First-principles data

## low-density a-InGaZnO₄ model with ρ = 5.24 g·cm⁻³, O atom (neighbours Ga at 1.84 Å (which has 3 O), Zn at 1.88 Å (4 O), In at 2.15 Å (6 O), In at 2.61 Å (7 O); 2.95 Å from the defect) at an O vacancy (charge +1; the missing O was bonded to 1 In, 2 Ga and 1 Zn; nearest metals Ga at 1.8 Å, Ga at 1.9 Å, In at 2.7 Å, Zn at 2.9 Å and Zn at 3.7 Å)
LAK on r2SCAN geometries results
remark: not checked against measurements; a learned potential made the glass; this form is never the stable one in HSE06
¹⁷O Fermi contact term: -49.4 MHz
smallest-magnitude ¹⁷O A-tensor principal component: -38.0 MHz
principal ¹⁷O hyperfine coupling constant of intermediate magnitude: -38.5 MHz
¹⁷O hyperfine principal value (largest in magnitude): -71.5 MHz